[rSCAN] cubic Al3Pb (space group Pm-3m) (remark: doubtful: the cell and its end members may not have kept one structure): ΔH_mix from the Fm-3m end members Pb and Al = 376.8 meV atom⁻¹